DFT results

Pt2NiAl3 (R3m) by DFT-r2SCAN → ΔH_f -0.7 eV atom⁻¹
monoclinic YBS3 (C2/m, No. 12), +0.75% biaxial strain in the (001) plane by DFT-PBEsol → energy difference ΔE with respect to the unstrained lattice 0.815 meV atom⁻¹, mean in-plane normal stress in the tension-positive convention 0.994 GPa
orthorhombic Au2CaGeS4 (I222, No. 23) by DFT-PBEsol (remark: doubtful: it relaxed to a cell whose proportions differ from the given one's by over 8%) → cell volume per atom 23 A^3/atom
GaB2NSb2 (P3m1) by DFT (LDA) → electronic density of states near the Fermi level (within about 0.2 eV) 0.081 states/eV per atom
trigonal ordered Sn0.5Ge1.5C (P3m1, No. 156), -1.6% biaxial strain in the (0001) plane by DFT-r2SCAN → cell volume per atom 17 A^3/atom
ScTaO4 (I-4m2), -0.75% uniaxial strain along [001] by DFT-r2SCAN → lowest zone-centre optic mode frequency (negative when imaginary) 104.3 cm-1, mean κ_lat (T = 300 K) 14.09 W m-1 K-1, lattice thermal conductivity κ_⊥ (normal to c) at 300 K 18.77 W m-1 K-1, κ_L along the c axis at 300 K 4.705 W m-1 K-1, orientation-averaged phonon thermal conductivity at 300 K for isotopically pure material 14.09 W m-1 K-1
Ba2ScSbO6 (Fm-3m), +2.25% biaxial strain in the (001) plane, other dimensions held by DFT-r2SCAN → average nearest-neighbour interatomic distance 2.212 Å, min. O–1NN distance 2.004 Å, largest O–ligand distance in the first coordination shell 2.174 Å
La2GaFeO6 (R-3) by HISS (remark: not the ground state) → maximum site-projected spin moment 4.210 μB
AgZnSbO4 (I-4) by MACE-MPA-0 (machine-learned potential) → Hill-averaged shear modulus G_H 15.72 GPa, Young's modulus E in the Hill approximation 42.11 GPa, elastic constant C11 66.17 GPa, elastic constant C12 40.83 GPa, elastic constant C13 34.04 GPa, elastic constant C33 50.12 GPa
monoclinic Mg3RbCsSiAs4 (P2, No. 3), +3% shear strain between [010] and [100] by PET-OMAD-S (machine-learned potential) → energy difference ΔE with respect to the unstrained lattice 1.881 meV atom⁻¹, shear stress 0.721 GPa
orthorhombic CaSr2BaSe4 (Cmmm, No. 65), -1.5% biaxial strain in the (010) plane by PET-OMAD-S (machine-learned potential) → energy difference ΔE with respect to the unstrained lattice 5.026 meV atom⁻¹, mean in-plane normal stress in the tension-positive convention -1.868 GPa
rhombohedral ordered Cs0.5K0.5H (R3m, No. 160) by DFT-r2SCAN → ε(0) 8
cubic Ni4RhTa (F-43m, No. 216), +0.75% biaxial strain in the (001) plane by SevenNet-0 (machine-learned potential) → lowest zone-centre optic mode frequency (negative when imaginary) -34.41 cm-1
orthorhombic Zn2BaP2 (Fmmm, No. 69) by HSEsol → calculated band gap 0.0 eV
orthorhombic ZnMg2CdSeTe3 (Amm2, No. 38) by DFT (LDA) (remark: doubtful: it includes the strain energy of another functional's geometry) → ΔH_f -0.6 eV atom⁻¹
monoclinic Al2In3SbSe6 (C2/m, No. 12) by DFT-HSE06 (remark: doubtful: the gap is so narrow that the bands may be inverted) → electron effective mass 0.15 m0
stannite CdCu2GeSe4 (I-42m, No. 121), +1.6% uniaxial strain along [100], other dimensions held by r2SCAN+D3(BJ)-ATM → energy difference ΔE with respect to the unstrained lattice 1.606 meV atom⁻¹, stress along the uniaxial loading direction (positive for tension) 1.395 GPa
In4AsP3 (Pm-3m), +2% uniaxial strain along [110] by GFN1-xTB (tight binding) → energy difference ΔE with respect to the unstrained lattice 1.418 meV atom⁻¹, stress along the uniaxial loading direction (positive for tension) 1.305 GPa
YHfAu4 (P4/mmm) by PET-OMAD-S (machine-learned potential) → elastic constant C44 54.47 GPa, VRH Poisson's ratio 0.346
tetragonal GaCr4 (I4/m, No. 87) by DFT (LDA) → electronic density of states near the Fermi level (within about 0.2 eV) 0.714 states/eV per atom
kesterite-type SnZnCu2S4, +3% uniaxial strain along [001], other dimensions held by HSE12s → lowest zone-centre optic mode frequency (negative when imaginary) 75.68 cm-1
YHBrI (P63mc) by DFT (LDA) → cell volume per atom 23 A^3/atom
rhombohedral Be3HgS3Se (R3m, No. 160), +1% uniaxial strain along [11-20] by vdW-DF2 → energy difference ΔE with respect to the unstrained lattice 0.452 meV atom⁻¹, stress along the uniaxial loading direction (positive for tension) 0.810 GPa
tetragonal InWV2 (P4/mmm, No. 123), on the lattice of Ti2WIn by HISS → electronic density of states near the Fermi level (within about 0.2 eV) 0.482 states/eV per atom, degree of spin polarisation around E_F -6.64 %, maximum site-projected spin moment 2.408 μB